First-principles data

PbSnS4 in P21/c
functional: rev-vdW-DF2
calculated bandgap: 0.2 eV

Ga3In2NAs4 in R3m, +3% biaxial strain in the (0001) plane
functional: r²SCAN
atomic volume: 23 A^3/atom

AlB2-type niobium diboride, +0.8% biaxial strain in the (10-10) plane
functional: PBEsol
atomic volume: 9 A^3/atom

CoAsS4 in C2/m
functional: HSE06
calculated minimum direct band gap: 1.145 eV
hole effective mass mh* harmonically averaged over directions: 0.702 m_e